Computed values

Calculations on the gas-phase addition Mo((CH3)3CN)2Cl2 + BH3 → MoH(BH2NC(CH3)3)((CH3)3CN)Cl2 with ωB97X-D3(BJ) (remark: a species has a lower, rearranged form) yield a B–H distance in the product (broken bond) of 3.27 Å, a B–H Mayer bond order in the product (broken bond) of 0.00, an interatomic distance R(Mo-H) of the newly created bond in the product of 1.69 Å, a Mo–H Mayer bond order in the product (new bond) of 0.93, an interatomic distance R(B-N) of the newly created bond in the product of 1.38 Å and a B–N Mayer bond order in the product (new bond) of 1.23.